When TlCdSbCl6 (P312) is calculated with DFT (PBEsol), the lowest optical phonon at the zone centre (negative if imaginary) is 26.74 cm⁻¹, the mean electronic relative permittivity is 3.886 and the long-wavelength refractive index (mean over directions) is 1.971.
We ran DFT (PBEsol) on Y3FeAl3Sn2 (P-62m, #189) and found that its lowest optical phonon at the zone centre (negative if imaginary) is 109.2 cm⁻¹.